First-principles data

Compound & Symmetry & System & Method & Remark & Work function [eV] \\
\hline
IrIn & C2/m & (100) surface, 17.4 Å film & r²SCAN & doubtful: the cells may differ in a second way, such as a distortion that only some of them made, so their differences needn't come from the stated change & 4.57 \\
SnMn (10$\bar{1}$1) surface & P6/mmm & 4.2-Å-thick slab & PBEsol & - & 4.15 \\
AlAg & - & thin film exposing the (100) face, thickness ≈ 9 Å, indexed as {110} in the underlying cubic cell, Sn substituted for the outermost Al & PBEsol & - & 4.25 \\
Sc5Co4Cu & P4/mmm & (110) surface, 6.5 Å film & optB88-vdW & - & 3.39 \\
Pd2CuIn4 & R-3m & (10-11) surface, 10.9 Å film & vdW-DF3-opt2 & - & 4.20 \\
Ca3RhIn3Ge2 & - & (10-10) film, about 13 Å thick (on the ordered crystal's own axes), with Sr for the outermost Ca & PBEsol & - & 2.79 \\
CoCu3Al6 & P3m1 & (11-20) surface, 8.1 Å film & HISS & - & 4.66 \\
GaZr$_2$Y & - & thin film exposing the (110) face, thickness t ≈ 8 Å (ordered-cell indices) & r²SCAN & - & 3.16 \\
PdMoTi$_2$ (110) surface & Fm$\bar{3}$m & 4.4-Å-thick slab & PBEsol & - & 4.35 \\
PdRuYLa (110) surface & F$\bar{4}$3m & 7.4-Å-thick slab & r2SCAN+SOC & - & 3.30 \\
Co3Ag2Cu2 & I4mm & (100) surface, 6.6 Å film & HSE06 & - & 4.13 \\
GaAu$_2$LaSi (100) surface & P4/nmm & 8.7-Å-thick slab & PBEsol & - & 4.21 \\